Computed values

With RPBE, we obtain for the (110) facet of SrHg (space group Pm$\bar{3}$m, No. 221) (11.4 Å film) a surface energy per unit area of 0.70 J m-2.
With PBEsol, we obtain for the (100) facet of Ga$_3$PSb$_2$ (space group Imm2, No. 44) (6.2 Å film) a vacuum work function of 4.86 eV.
Calculations on the (110) facet of gamma-CuBr (10.1 Å film) with revPBE yield a CBM depth below vacuum of 3.37 eV.
With PBE, we obtain for Zr$_3$Te$_2$S (space group R32, No. 155) an atomic volume of 22.2 A^3/atom.
With vdW-DF-cx, we obtain for In2GaAlO6 (space group R3) a calculated energy gap of 2.13 eV.
With PBEsol, we obtain for the (11$\bar{2}$0) facet of InGaNSb (space group P3m1, No. 156) (3.9 Å film) a surface energy per unit area of 0.25 J m-2.
With LAK, we obtain for the (0001) facet of Ba$_3$GaN$_3$ (space group P6$_3$/m, No. 176) (14.2 Å film) (remark: doubtful: it includes the strain energy of another functional's geometry) a surface energy per unit area of 0.40 J m-2.
With SevenNet-0 (machine-learned potential), we obtain for a neutral zinc-on-magnesium antisite defect in Mg$_2$ZnO$_3$ (space group P$\bar{3}$m1, No. 164) (24-atom cell, from the pure elements) a formation energy of 2.78 eV.
Calculations on neutral interstitial hydrogen in ordered Al$_{1.5}$Ga$_{0.5}$O$_3$ (space group R3, No. 146) (40-atom cell, from the pure elements) with PBEsol+D3(BJ) (remark: doubtful: it includes the strain energy of another functional's geometry) yield a formation energy of 3.05 eV.
Calculations on a neutral missing arsenic atom (site 1 of 2) in ordered AlAs$_{0.5}$Sb$_{0.25}$P$_{0.25}$ (space group R3m, No. 160) (32-atom cell, from the pure elements) with LDA yield a formation energy of 3.69 eV.
Calculations on the (001) facet of FeB-type ZrSi (10.6 Å film) with PBE (remark: doubtful: it includes the strain energy of another functional's geometry) yield a surface energy per unit area of 2.27 J m-2.
Calculations on Ti$_2$CSi (space group Pmc2$_1$, No. 26) with RPBE (remark: doubtful: it includes the strain energy of another functional's geometry) yield an enthalpy of formation of -0.45 eV atom⁻¹.
Calculations on Pb$_2$CGe (space group R3m, No. 160) with PET-OMat-S (machine-learned potential) yield a compression modulus of 45 GPa.
Calculations on scandium on the thorium site in BaThBr$_6$ (space group Pmma, No. 51) (1 in 4) with r2SCAN+D3(BJ) yield a lattice parameter a of 9.501 Å, a b lattice parameter of 4.407 Å, a lattice parameter c of 11.82 Å, a mean dopant-site bond length (CN = 9) of 3.004 Å and a change in average atomic volume of -1.144 %.
With PBEsol, we obtain for a neutral Zn-on-Al antisite in ZnInAlO4 (space group Imma) (28-atom cell, from the pure elements) a formation energy of 5.59 eV.
With r2SCAN+D3(BJ), we obtain for Bi$_2$InSbTe$_6$ (space group Cm, No. 8) an enthalpy of formation of -0.26 eV atom⁻¹.